Simulation summary

OH-terminated α-cristobalite SiO2(101) with 4.9 OH nm⁻² as single silanols, reaction O-Ta(OEt)4* + H2O → O-Ta(OH)(OEt)3* + EtOH (co-reactant's ligand exchange; following O-H* + Ta(OEt)5 → O-Ta(OEt)4* + EtOH; the grafted Ta is bonded to one O and one OH of the surface), in-plane supercell area of 1.63 nm² / transition-state theory on HSE06-D3(BJ)//r2SCAN+rVV10 with a ωB97M-V cluster correction (remark: r2SCAN+rVV10 missed its lab check on barriers; the products lie above the transition state) / log_10 r for barrier crossing from the gas phase (r in s⁻¹ per unoccupied site, p = 1 Torr, T = 400 °C): 4.7 / log10 of the rate constant (s⁻¹) for reaction from the adsorbed state at 100 °C: 8.6 / log10 of the rate constant (s⁻¹) for reaction from the adsorbed state at 200 °C: 9.4 / log10 of the rate constant (s⁻¹) for reaction from the adsorbed state at 300 °C: 9.9 / log10 of the rate constant (s⁻¹) for reaction from the adsorbed state at 400 °C: 10.3